Formula, Space group, Case, Theory, Remark, Result, expt.
Ti2CoNiSi2, No. 31, "V_Si^0 center (next to 1 Co, 3 Ni and 5 Ti), supercell size: 24 atoms", PBE, -, mean radial shift ⟨Δr⟩ of the defect's first neighbours (negative if inward) -0.067 Å; largest atomic shift in the host crystal 0.176 Å, -
CuAl2-type Ta2Ni(101) slab, No. 140, 5.7 Å thick layer, PBE, -, work function Φ 4.16 eV, -
TaVNbTe6, No. 8, -, r²SCAN+rVV10, -, DOS within ~0.4 eV of EF 0.404 states/eV per atom, -
InSbTe3, R3m, -, PBE+D3(BJ), -, lattice parameter a 4.263 Å; lattice parameter c 29.08 Å; theoretical density 6.742 g/cc; average nearest-neighbour interatomic distance 2.977 Å; average spacing between neighboring layers 9.692 Å, -
ZrTiN2, No. 12, -, PBEsol, -, lattice parameter a 5.381 Å; lattice constant b 9.340 Å; lattice parameter c 5.368 Å; theoretical density 6.536 g/cc; average nearest-neighbour interatomic distance 2.146 Å; conventional unit-cell parameter β 109.2 °, -
CoNiAl, No. 156, "V_Al^0 center, supercell size: 27 atoms", PBEsol, doubtful, M_tot per cell 11.19 μ_B, -
Mg3ZnSe4, Cmmm, -, PBEsol, doubtful, static dielectric constant ε0 30.3, -
ScInGa2N4, No. 6, -, PBE, -, static dielectric constant ε0 12.7, -
Cd2HgSTe2, Imm2, "(010) surface, 4.5 Å film", LDA, doubtful: it includes the strain energy of another functional's geometry, E_surf 0.30 J m⁻², -
In2GaSb3(11-20) slab, No. 156, 9.0 Å thick layer, PET-OMAD-S (machine-learned potential), -, E_surf 0.42 J m⁻², -
diamond-cubic Ge, Fd-3m, "neutral Ge vacancy, 54-atom cell", PW91, doubtful, DOS within ~0.4 eV of EF 0.140 states/eV per atom, -
Sc2In2AlN5(010) slab, No. 44, 4.6 Å thick layer, AM05, doubtful: it includes the strain energy of another functional's geometry, E_surf 1.01 J m⁻², -
Al3As2Sb, Imm2, -, PBEsol, -, theoretical largest energy gap near the Fermi level 0.978 eV; theoretical E_LUMO − E_HOMO 0.978 eV, -
Ga3Al2As2Sb3, Cm, -, LDA, doubtful: it includes the strain energy of another functional's geometry, formation enthalpy -0.24 eV/atom, -
HfTa2O6, No. 164, -, SevenNet-0 (machine-learned potential), -, formation enthalpy -2.76 eV/atom, -
In5P3AsSb, No. 160, -, PET-MAD-S 1.6 (machine-learned potential), -, Voigt–Reuss–Hill shear modulus 26.02 GPa; E_Hill 67.89 GPa; elastic modulus C11 96.65 GPa; elastic modulus C12 40.00 GPa; elastic modulus C13 34.83 GPa; elastic modulus C33 108.2 GPa, -
zinc-blende gallium(III) nitride, No. 216, -, HSE06@PBE, -, theoretical bandgap energy 2.74 eV, "band gap = 3.3 eV (zincblende, 0 K)"
C14 ScRu2, -, "V_Ru^0 center (site 1 of 2), Ru-rich case, periodic cell with 36 atoms", SevenNet-l3i5 (machine-learned potential), -, formation energy 1.42 eV, -
CsRbGa2S4, C2, -, r²SCAN, -, theoretical density 3.333 g/cc; average nearest-neighbour interatomic distance 2.616 Å; mean bond length at the Cs site for 8-fold coordination 3.664 Å; mean bond length at the Rb site for 8-fold coordination 3.661 Å, -
Zn9Te8Cl, No. 160, far configuration, PBE, -, theoretical largest energy gap near the Fermi level 1.264 eV; theoretical E_LUMO − E_HOMO 0.000 eV, -
VMoGe4(100) slab, No. 11, 12.6 Å thick layer, PBE, doubtful: it includes the strain energy of another functional's geometry, E_surf 1.66 J m⁻², -
TiVO4, No. 119, -, PBEsol, -, magnetic moment 0.16 Bohr magnetons per atom, -
BaCaF2Cl2, P4mm, "Se substituting for F, 1 in 8", LDA, -, lattice parameter a 4.272 Å; lattice parameter c 6.772 Å; average nearest-neighbor distance at the 10-coordinate dopant site 3.116 Å; lattice volume change on a per-atom basis 9.265 %, -
HfZrS2Se2, -, sheet, PBE, -, electron affinity χ 5.25 eV, -